* BaPbW$_2$O$_8$ (I-4): r2SCAN+rVV10 shear elastic modulus 24 GPa, elastic modulus (E) 66 GPa